Task: estimate the harmonic transition-state theory on rev-vdW-DF2 result for chlorine-assisted abstraction CH3OH* + Cl* → CH3O* + HCl* on Rh(211) precovered with 5.6 Cl per nm² (1.07 nm² surface supercell) (remark: this method missed its lab check on clean surfaces' barriers).
Answer: lg(kf/s⁻¹) at 200 °C, site-normalised, unit coverages 2.5, lg(kf/s⁻¹) at 300 °C, site-normalised, unit coverages 4.3, lg(kf/s⁻¹) at 400 °C, site-normalised, unit coverages 5.5 and log10 of the reverse reaction rate per site in s⁻¹ at unit coverages and 300 °C 11.3